HZO (HfZrO<sub>4</sub>) (space group Pc), nearest-neighbor F<sub>O</sub>–Al<sub>Hf</sub> pair, polar orthorhombic phase, Hf and Zr in alternate (001) planes, charge -1, spin 1/2, on the O site with 2 Hf and 1 Zr at a mean 2.11 Å, about C1 symmetry, nucleus: Zr with 6 O at 2.05 to 2.25 Å and 1 F at 2.56 Å, with the most spin | PBEsol on HSE06 geometries | atomic spin population (Voronoi partitioning) 0.362 electrons
otherwise H-covered Ge(110), reaction SiH2CH3* + H* → SiH2* + CH4(g) (elimination from an adsorbed fragment; the group's CH3 leaves with the other site's H) at two bonded surface atoms (Ge-SiH2CH3 and Ge-H), 1.36 nm² cell | transition-state theory on HSE06-D3(BJ)//r2SCAN+rVV10 (remark: not checked against measurements) | decadic logarithm of the kinetic constant in 1/s from the starting configuration of the reaction path at 300 °C -8.9 | decadic logarithm of the kinetic constant in 1/s from the starting configuration of the reaction path at 400 °C -5.6 | decadic logarithm of the kinetic constant in 1/s from the starting configuration of the reaction path at 500 °C -3.1
4H-silicon carbide (space group P6<sub>3</sub>mc), nearest-neighbor C<sub>i</sub>–Al<sub>Si</sub> pair, charge-state-specific ground-state geometry | DD-r2SCAN (remark: not checked against measurements) | minimum principal component of the elastic dipole tensor, charge state +1, Fermi level at the valence band maximum (positive for expansion) 14.6 eV | median eigenvalue of P<sub>ij</sub> for q = +1 and E<sub>F</sub> = E<sub>v</sub> (positive = lattice expansion) 18.6 eV | maximum principal elastic dipole, charge +1, E<sub>F</sub> − E<sub>VBM</sub> = 0 (positive for expansion) 28.0 eV
the gas-phase silylation GeCl4 + Si2Cl6 → GeCl3SiCl3 + SiCl4 | transition-state theory with Eckart tunneling on ωB97M-V//ωB97X-D3(BJ) (remark: not checked against measurements) | log10 of the bimolecular rate constant in cm³/(molecule·s) at 100 °C (high-pressure limit) -57.4 | log10 of the bimolecular rate constant in cm³/(molecule·s) at 200 °C (high-pressure limit) -48.5 | log10 of the bimolecular rate constant in cm³/(molecule·s) at 300 °C (high-pressure limit) -42.7 | log10 of the bimolecular rate constant in cm³/(molecule·s) at 400 °C (high-pressure limit) -38.5
nitrogen dangling bond with two N–Si back bonds near the interface between SiO<sub>2</sub> and Si<sub>3</sub>N<sub>4</sub>, 2.8 Å into the amorphous Si3N4 from interface 2, total charge 0, reaction: N-H → bare N + H on a nearby anion | RPBE (remark: one path at one site in one model; not checked against measurements) | energy of the final state relative to the initial state 1.30 eV
O vacancy near the o-HfO<sub>2</sub>(100)/a-SiO<sub>2</sub> interface, 3.0 Å deep on the o-HfO<sub>2</sub> side of interface 1, site bound to 4 Hf | HSE06 (remark: one site in one model; this method missed its lab check; includes rebonding) | ΔQ (0/-2) 9.9 amu^½ Å
gas-phase reaction RuH2(PF3)4 → Ru(PF3)4 + H2 | a collision-limit estimate on PBE0-D3(BJ) with Lindemann falloff (remark: not checked against measurements) | common logarithm of an upper bound to k in s⁻¹ at 300 °C, N<sub>2</sub> bath gas at 100 Pa 2.5
a-In-Ga-O (cation ratio In:Ga = 2:1), In atom (with a share of the trapped electrons; neighbours O at 2.17, 2.20, 2.23 and 2.44 Å; nearest metal In at 2.83 Å; 1.68 Å from the defect) at an O vacancy (charge 0; the missing O was bonded to 2 In and 1 Ga; nearest metals In at 1.7 Å, In at 1.9 Å, Ga at 2.0 Å, In at 3.6 Å and In at 3.8 Å) | r2SCAN ΔSCF (remark: not checked against measurements; a learned potential made the glass) | In 3d core-level binding energy shift relative to the In average in the defect-free film -0.37 eV
a 6-atom Re cluster on Ag(111), unreacted with the surface | r2SCAN+rVV10 (remark: this method missed its lab check) | energy change on going from the flat-lying to the heaped or upright form -1.14 eV
a-In-Ga-O (cation ratio In:Ga = 1:5), Ga atom (bonded to 5 O; 3.90 Å from the defect) at interstitial H (charge -1; as H on metal; nearest metals Ga at 1.5 Å, Ga at 2.2 Å, Ga at 2.6 Å, Ga at 3.2 Å and Ga at 3.3 Å) | r2SCAN (remark: such values missed their lab check; a learned potential made the glass; usually not the lowest form at this charge) | ⁷¹Ga quadrupole coupling constant (C_Q) 15.3 MHz | asymmetry parameter η of the electric field gradient tensor 0.79
an extra Ni atom in amorphous MgSiO3, charge 0, mean over cells | r2SCAN (remark: a learned potential made the glass) | Bader charge of Ni at the transition state of migration 0.11 e | net spin moment at the migration saddle point 0.0 μB | nearest-neighbor distance of Ni at the transition state of migration 1.89 Å | distortion energy of the amorphous matrix at the saddle point for migration 0.29 eV
reaction 1/2 [ScI3]2(g) + 5/2 SiH3N(CH3)2(g) → ScSi(s) + 5/2 CH3NCH2(g) + 3/2 SiI2(g) + 5 H2(g) | ωB97M-V with measured sublimation enthalpies and rev-vdW-DF2's formation energy of the solid (remark: this method missed its lab check) | reaction enthalpy ΔH at T = 298 K 6.52 eV
Y adatom on Co(0001) | RPBE | nearest-neighbor Co distance at the lowest-energy site 2.57 Å | z<sub>ad</sub> − z<sub>top</sub>(clean) at the lowest-energy site 2.07 Å | Bader charge at the most stable site 1.26 e | absolute Hirshfeld spin moment of the adatom at its most stable site 0.45 μB
pristine (-111) facet of m-ZrO<sub>2</sub>, N atom (bonded to 2 C and Si) of intact adsorbed SiH3(NiPr2), coverage 0.75 × 10¹⁴ cm⁻² | r2SCAN ΔSCF on r2SCAN+rVV10 geometries (remark: not checked against measurements) | N 1s core-level shift with respect to gaseous SiH<sub>3</sub>(NiPr<sub>2</sub>) (its N bound to 2 C and Si) -0.72 eV | initial-state effect on the N 1s BE shift relative to the N atom bonded to 2 C and Si in SiH<sub>3</sub>(NiPr<sub>2</sub>) vapor 0.73 eV | screening contribution to the N 1s CLS relative to gas-phase SiH<sub>3</sub>(NiPr<sub>2</sub>) (N bonded to 2 C and Si) -1.45 eV
AlI<sub>3</sub>(ads) on Al<sub>3</sub>Ta(110) (Al-term., 8.6 CH<sub>3</sub>O/nm² preadsorbed), 1.4 nm² surface supercell | r2SCAN+rVV10//rev-vdW-DF2 (remark: the same calculation in rev-vdW-DF2 missed its lab check on clean surfaces; an adsorbed state may be short-lived; the layer has a lower arrangement that the search missed; it binds differently on the clean surface) | adsorption energy difference from the bare surface (positive if weaker) 2.13 eV
the aqueous oxidation of the Si-Si bond of Si(OH)3-SiH2F (a cluster model of silicon) by H2O2, 3 further explicit waters, etchant at 1 mol/L, multistep oxidation | ωB97M-V/SMD//B3LYP-D4 (remark: this method missed its lab check) | complexation free energy at 25 °C (reactant complex minus separated reactants) 12.7 kJ mol⁻¹ | G(intermediate) − G(separated reactants) with the bond still intact at 25 °C 42.0 kJ mol⁻¹ | Gibbs energy of the second transition state relative to the separated reactants (2 Si-O bonds form, Si-Si breaks, O-O breaks and H transfer, 25 °C) 65.6 kJ/mol | Gibbs free energy of the product complex relative to the separated reactants at 25 °C -569.8 kJ mol⁻¹